First-principles data

| Compound | System | Theory | Remark | Core-level Zn 2p3/2 binding energy (from the vacuum level of the adsorbate-free surface, calibrated to one measured line) [eV] |
|---|---|---|---|---|
| fluorinated wurtzite ZnO(10-10), with 11.9 F per nm² | surface Zn atom (bonded to 2 F and 2 O, and to Br of the adsorbate; 2.6 Å below the adsorbate-free surface's top heavy atom) beside reacted HBr (split into Br (on Zn) and H (on O)), coverage 0.75 per nm² | HSE06 ΔSCF on r2SCAN+rVV10 geometries | its lab check passed, but had no case like this; the surface is metastable, as it has a lower form; its calibration, in a metal, may not carry over; other products may be lower | 1028.77 |